bare W(110), reaction [Cl]* + Hf(NMe2)4 → NMe2* + [Cl]Hf(NMe2)3 (Hf(NMe2)4 = tetrakis(dimethylamido)hafnium) at a full inhibitor layer of trichloro(propyl)silane (bound by Si(nPr)Cl3 → SiC3H7* + 3 Cl*; 1.3 per nm²), 1.48 nm² cell; r2SCAN+rVV10 (remark: not checked against measurements); reaction energy (from the separated reactants to the separated products) -0.81 eV
Si₃₂C₁₆O₄₈H₃₂ supercell representing OSG (SiCOH) with one CH₂ bridge per three oxygen bridges, reaction Si-C + HF → Si-F + H-C of one molecule with one Si-C bond, at one 1.85 Å bond picked as typical, with the attacked Si bonded to 2 O and 2 C, and the leaving C to 2 H and 2 Si at angles of 105°, 109° and 118° to the bond; r2SCAN+rVV10 (remark: this method missed its lab check on reaction energies; the glass is a bond-switching model); reaction energy (from the free gas and the empty glass, negative if favourable) -0.76 eV
Si(001) surface with a 2×1 surface unit cell and H termination, reaction SiH2(g) + H* → SiH3* (insertion in a surface bond) at a surface Si atom, 2.36 nm² cell; ωB97M-V//r2SCAN+rVV10 (remark: not checked against measurements; a structure isn't fully relaxed); reaction energy (from the separated reactants to the product) -2.68 eV
reaction Ir(cod)(Cp)* + O* → Ir(cyclo[CCH2CH2CHCHCH2CH2CH])(Cp)* + OH* on Ir(111), cod: 1,5-cyclooctadiene; optB88-vdW//rev-vdW-DF2 (remark: this method puts whole depositions too far uphill); reaction energy (each species adsorbed separately) -2.24 eV
TiF₃(ads) → TiF₂(ads) + F(ads) on Al-terminated Al₃Ti(110); rev-vdW-DF2 (remark: this method puts whole depositions too far uphill); reaction energy (each species adsorbed separately) 0.44 eV
the reaction Zn(C2H5)2F* + RuOF3* → RuO(C2H5)F3* + Zn(C2H5)F* on Ru(0001); r2SCAN+rVV10//rev-vdW-DF2 (remark: this method puts whole depositions too far uphill); reaction energy (each species adsorbed separately) -0.09 eV
amorphous Si3N4 with 4.3 NH2 and 4.3 NH per nm², reaction [C11H19O2]* + Ru(tmm)(CO)3 → [C11H19O2]Ru(tmm)(CO)2* + CO (Ru(tmm)(CO)3 = tricarbonyl(trimethylenemethane)ruthenium) at a full inhibitor layer of 2,2,6,6-tetramethyl-3,5-heptanedione (enol) (bound by Hthd + NH2* → C11H19O2* + NH3; 1.7 per nm²), 1.16 nm² cell; HSE06-D3(BJ)//r2SCAN+rVV10 (remark: not checked against measurements; its edge-sharing tetrahedra may be unusually reactive; one patch of a glass that a learned potential made; the slab has a lower form); reaction energy (from the separated reactants to the adsorbed products) 1.64 eV; reaction energy (from the separated reactants to the separated products) 1.65 eV
CH₃NH₂(ads) → CH₂NH₂(ads) + H(ads) on Ni-terminated δ-Ni₂Si(100) (axes b < a < c); optB88-vdW//rev-vdW-DF2 (remark: not checked against measurements); reaction energy (each species adsorbed separately) 0.64 eV
Al–amidinate bond cleavage on Al/Ni-terminated NiAl(110) (Al(iPr-amd)(C₂H₅)₂* → Al(C₂H₅)₂* + iPr-amd*), iPr-amd: N,N'-diisopropylacetamidinate; RPBE//rev-vdW-DF2 (remark: this method puts whole depositions too far uphill); reaction energy (each species adsorbed separately) 0.41 eV
fragmentation of adsorbed SiI₃CH₃ into CH₃ and SiI₃ adspecies on Si-terminated TiSi₂(111), Strukturbericht C54; r2SCAN+rVV10//rev-vdW-DF2 (remark: not checked against measurements); reaction energy (each species adsorbed separately) -0.42 eV
hydroxylated m-ZrO₂(1̄11) with 4.5 bridging OH/nm², reaction O-H* + MoO2Cl2 → O-MoO2Cl* + HCl at a full inhibitor layer of butylphosphonic acid (bound by BuPO3H2 + OH* → PC4H10O3* + H2O; 4.5 per nm²), less one molecule per cell,, 1.33 nm² cell; optB88-vdW//r2SCAN+rVV10 (remark: not checked against measurements; the reference layer relaxed to a lower form); reaction energy (from the separated reactants to the separated products) 0.43 eV
elementary step *PtF₆ + *SiCl₃ → *PtF₅ + *SiCl₃F on the Si-terminated (011) surface of PtSi (b < a < c setting); RPBE//rev-vdW-DF2 (remark: this method puts whole depositions too far uphill); reaction energy (each species adsorbed separately) -1.09 eV
reaction Mo(C6H6)2* → Mo(cyclo[CCHCHCHCHCH])(C6H6)* + H* on Mo(110); RPBE//rev-vdW-DF2 (remark: this method puts whole depositions too far uphill); reaction energy (each species adsorbed separately) -2.49 eV
step in which adsorbed H₂O and adsorbed I react to give adsorbed HI and adsorbed OH on Rh(111); rev-vdW-DF2 (remark: not checked against measurements); reaction energy (each species adsorbed separately) 2.00 eV
COH* -> OH* + C* at the Si-terminated tetragonal MoSi₂ (112) surface; optB88-vdW//rev-vdW-DF2 (remark: not checked against measurements; the surface itself rearranges); reaction energy (each species adsorbed separately) -1.02 eV
CHCCCHCHC* → CHCHCCCH* + C* on Ni/Si-terminated NiSi(111); r2SCAN+rVV10//rev-vdW-DF2 (remark: not checked against measurements; the surface itself rearranges); reaction energy (each species adsorbed separately) -0.10 eV
elementary step MoN(CO)₂* → Mo(CO)₂* + N* over Mo/N-terminated β-Mo₂N(001); rev-vdW-DF2 (remark: this method puts whole depositions too far uphill; the surface itself rearranges); reaction energy (each species adsorbed separately) -0.56 eV
amorphous SiO2 with 4.1 OH per nm², reaction OH* + FC6H4NH2 → C6H5FN* + H2O, 1.45 nm² cell; optB88-vdW//r2SCAN+rVV10 (remark: not checked against measurements; one patch of a glass that a learned potential made; the slab has a lower form); reaction energy (from the separated reactants to the adsorbed products) -0.57 eV; reaction energy (from the separated reactants to the separated products) -0.06 eV; desorption energy of the gaseous product 0.51 eV
clean Cu(111), reaction [Cl]* + Ru(EtCp)2 → EtCp* + [Cl]Ru(EtCp) (Ru(EtCp)2 = bis(ethylcyclopentadienyl)ruthenium) at a full inhibitor layer of trichloro(propyl)silane (bound by Si(nPr)Cl3 → SiC3H7Cl2* + Cl*; 2.0 per nm²), less one molecule per cell,, 1.48 nm² cell; rev-vdW-DF2//r2SCAN+rVV10 (remark: not checked against measurements); reaction energy (from the separated reactants to the separated products) 1.85 eV
scission of surface-bound SiH₃CH₃ into surface-bound CH₃ and SiH₃ on the Si/Ti termination of Ti₅Si₃(0001); RPBE//rev-vdW-DF2 (remark: not checked against measurements; its magnetic state may differ from rev-vdW-DF2's; the program warned about an electronic state); reaction energy (each species adsorbed separately) -0.27 eV
amorphous HfO₂ film surface with an areal OH density of 6.7/nm², reaction O-[C3H7Cl2Si]* + Hf(NMe2)4 → O-Hf(NMe2)3* + [C3H7Cl2Si]NMe2* (Hf(NMe2)4 = tetrakis(dimethylamido)hafnium) at a full inhibitor layer of trichloro(propyl)silane (bound by Si(nPr)Cl3 + H* → SiC3H7Cl2* + HCl; 2.5 per nm²), 1.19 nm² cell; r2SCAN+rVV10 (remark: not checked against measurements; one patch of a glass that a learned potential made; other bonds change too); reaction energy (from the separated reactants to the adsorbed products) -0.18 eV
surface step Ta(CO)(ads) → Ta(ads) + CO(ads) on TaSi₂(101̄2) with Si termination; r2SCAN+rVV10//rev-vdW-DF2 (remark: this method puts whole depositions too far uphill; the surface itself rearranges); reaction energy (each species adsorbed separately) 1.05 eV
the reaction Al(CH3CH(CH2)CH3)2* + IrF6* → Al(CH3CH(CH2)CH3)2F* + IrF5* on Al/Ir-terminated IrAl(110); r2SCAN+rVV10//rev-vdW-DF2 (remark: this method puts whole depositions too far uphill; the surface itself rearranges; a bond is so stretched that an adsorbate may be little more than its pieces); reaction energy (each species adsorbed separately) -2.88 eV
transfer of SiCl₃ from adsorbed cyclo[C(CH₂CH₃)(SiCl₃)CHCHCHCH] to the Si-terminated (111) face of NiSi₂ to leave an adsorbed EtCp ligand; optB88-vdW//rev-vdW-DF2 (remark: not checked against measurements); reaction energy (each species adsorbed separately) -0.90 eV